We ran PBEsol on r2SCAN geometries on the Ti$_{Al}$ defect in scandium trialuminide in No. 221 (remark: not checked against measurements) and found that its solution energy of Ti relative to bulk Ti and bulk Al is 0.75 eV.

When the aqueous reaction NH2OH + Si(OH)2(OSiH3)2 → Si(OH)2(ONH2)(OSiH3) + SiH3(OH) (undissociated molecules at 1 mol/L in pure water, no explicit solvent) is calculated with r2SCAN-D4/SMD//B3LYP-D4 (remark: checked against only a few measurements), the Gibbs free energy change for the reaction at 25 °C is 18.2 kJ mol⁻¹.

When the reaction MoOCl4* → MoOCl3* + Cl* on Mo(110) precovered with 3.6 C2H5 per nm² (1.12 nm² cell) is calculated with rev-vdW-DF2 (remark: this method missed its lab check on clean surfaces' barriers; the layer rearranges into a higher form than its reference, and a lower one may exist), the transition-state energy referenced to the vapor-phase reactant is -5.48 eV.

When (cyclopentadienyl)tris(dimethylamido)hafnium adsorbed on a full inhibitor layer of bis(dimethylamino)dimethylsilane (bound by SiMe2(NMe2)2 + H* → SiC4H12N* + C2H7N; 2.1 per nm²), less one molecule per cell, on amorphous SiO$_2$ film surface with an areal OH density of 4.1/nm² (simulation cell cross-section 1.45 nm²) is calculated with transition-state theory on HSE06-D3(BJ)//r2SCAN+rVV10 (remark: not checked against measurements; one patch of a glass that a learned potential made; the reference layer relaxed to a lower form; the slab has a lower form; with estimated vibrations), the Arrhenius activation energy E$_a$,des for desorption of the intact molecule, T = 250 °C is 0.84 eV, the lg(k$_{des}$/s⁻¹), molecular desorption, T = 150 °C is 9.1, the lg(k$_{des}$/s⁻¹), molecular desorption, T = 250 °C is 11.0 and the lg(k$_{des}$/s⁻¹), molecular desorption, T = 350 °C is 12.3.

We ran HSE06 on r2SCAN+rVV10 geometries on ZrO$_2$:Al,Ta (6.25 and 6.25 cat%, respectively) in the monoclinic P21/c phase (unstressed, disorder represented by a single Zr$_{28}$Al$_2$Ta$_2$O$_{64}$ quasirandom cell) (remark: not checked against measurements) and found that its computed VBM–CBM gap (counting any defect levels) is 5.09 eV.

We ran ωB97M-V//ωB97X-D3(BJ) on the gas-phase dissociation WF6(NMe3)⁺ (in loosely held pieces) → WF5(NMe3) + F⁺ (remark: not checked against measurements) and found that its reaction energy for dissociation at 0 K is 13.11 eV.

When tantalum cluster (n = 6) on a monolayer MoS$_2$ support (lowest-energy geometry found, no chemical reaction with the support) is calculated with GGA-PBEsol (remark: the same calculation in r2SCAN+rVV10 missed its lab check; rests on an intact structure that is metastable against reacting with the surface), the average adatom–adatom binding energy per atom of the cluster, isolated-adatom reference (positive = attractive) is 2.83 eV, the dissociation energy for loss of one atom as an isolated adatom is 4.07 eV, the ΔE per atom relative to bulk metal is 2.43 eV, the binding energy per atom relative to free atoms (positive = bound) is 6.50 eV and the energy cost of dividing into two surface-bound clusters with 3 and 3 atoms is 4.07 eV.

When the B$_{i}$ defect in ordered GeSe$_{0.75}$S$_{0.25}$ in No. 2 (chemically ordered alloy, growth conditions giving the lowest formation energy, Δμ(B) = -0.38 eV with respect to elemental B) is calculated with r2SCAN+rVV10 with HSE06 band edges (remark: a lower state may be missing; not checked against measurements), the charge-state +3 formation energy (E$_F$ at the VB maximum) is 1.15 eV, the charge-state +2 formation energy (E$_F$ at the VB maximum) is 1.57 eV, the charge-state +1 formation energy (E$_F$ at the VB maximum) is 1.71 eV, the charge-state 0 formation energy (E$_F$ at the VB maximum) is 2.84 eV, the charge-state -1 formation energy (E$_F$ at the VB maximum) is 3.36 eV and the charge-state -2 formation energy (E$_F$ at the VB maximum) is 4.21 eV.

When an ordered monolayer of the thiol C2H6S (R-SH → RS* + ½ H2, R = ethyl) on bare W(110) is calculated with optB88-vdW on rev-vdW-DF2 geometries (remark: this kind of calculation missed its lab check), the optimal packing density among 3.54, 4.04 and 4.72 (lowest energy per molecule) is 3.54 molecules/nm².

When N on O's site near the interface of amorphous SiO2 on amorphous InGaZnO4 (model 2) (6.4 Å into the amorphous InGaZnO4 from interface 1) is calculated with HSE (remark: one site in one model; the glass itself may hold the carrier; includes a wider rearrangement of the stack; an unsure charge correction; this method missed its lab check), the defect level (+4/-1) above E$_V$ of a-InGaZnO$_4$ is 1.69 eV.

When the gas-phase reaction TiMe3 → TiMe2 + Me is calculated with a collision-limit estimate on ωB97M-V//PBE0-D3(BJ) (remark: not checked against measurements), the upper bound on log10(k∞/s⁻¹) at 200 °C is -11.8, the upper bound on log10(k∞/s⁻¹) at 300 °C is -6.7 and the upper bound on log10(k∞/s⁻¹) at 400 °C is -3.0.

We ran ωB97M-V/SMD//B3LYP-D4 on the second transition state for cleavage of the Si–N bond in the SiCN cluster model Si(OH)$_3$-N(CH$_3$)$_2$ by HF$_2$⁻ in water (3 further explicit waters, etchant at 1 mol/L, associative path; at this point: Si-N breaks and H transfer) and found that its Si(central)–N(leaving) Wiberg index is 0.09, its IAO net charge q(Si) of the central atom is 1.96 e and its IAO charge q(N) of the leaving atom is -0.52 e.

We ran r²SCAN on the nearest metal to an H on metal at an O vacancy holding two H (charge 0) in amorphous oxide with a metal composition of In:Ga:Zn = 3:1:2 (remark: such values missed their lab check, which had only other elements; a learned potential made the glass; some sites include a lasting rearrangement of the glass) and found that its mean absolute ¹¹⁵In NQCC (C_Q) for 5 sites occupied by In is 189 MHz, its smallest ¹¹⁵In NMR quadrupolar coupling magnitude C_Q among 5 sites where the atom in question is indium is 103 MHz, its ¹¹⁵In C_Q magnitude (max. of 5 In sites) is 283 MHz and its 1σ variation over 5 In sites in the unsigned ¹¹⁵In NMR quadrupolar coupling C_Q is 69 MHz.

We ran LDA on In and Y co-doped wurtzite AlN (4.17% and 4.17% of cation sites, respectively) (cell and ions relaxed to zero stress, one Al$_{44}$In$_2$Y$_2$N$_{48}$ SQS cell, single ferroelectric domain) (remark: the same calculation in r2SCAN+rVV10 missed its lab check) and found that its piezoelectric tensor component d$_{33}$ is 7.1 pm/V, its piezoelectric tensor component d$_{31}$ is -3.0 pm/V, its piezoelectric tensor component d$_{15}$ is -3.7 pm/V and its d$_{33}$,f of a substrate-clamped film along the c axis is 5.01 pm/V.

When a surface Al atom (bonded to 3 O, and to O of the adsorbate; 0.3 Å above the adsorbate-free surface's top heavy atom) beside intact adsorbed EtOH on clean α-Al$_2$O$_3$(0001) (adsorbed at an areal density of 0.73/nm²) is calculated with HSE06 ΔSCF on r2SCAN+rVV10 geometries, the Al 2p3/2 CLS relative to the substrate component is -0.03 eV.

We ran LDA on a parallel bilayer of HfS2 on GaS sliding from AbbA BcA to AbbA CaB stacking (sites lettered from the bottom, anions in capitals, strained to a common lattice) (remark: not checked against measurements) and found that its a is 3.547 Å, its change in electrostatic potential difference across the slab (vacuum above minus vacuum below) is 98.3 mV, its half the magnitude of the change in 2D out-of-plane polarization on switching is 0.435 pC/m, its sliding barrier (out of AbbA BcA stacking) is 22.97 meV per unit cell, its sliding barrier per area (out of AbbA BcA stacking) is 2.108 meV/Å² and its sliding barrier (out of AbbA CaB stacking) is 4.35 meV per unit cell.